Simulation summary

galena (PbS) (space group Fm-3m), +3% biaxial strain in the (001) plane; GW (G0W0 from PBE); calculated band gap: 0.95 eV [experimental value: unstrained PbS (NaCl type, Fm-3m): band gap 0.42 eV (300 K, direct)]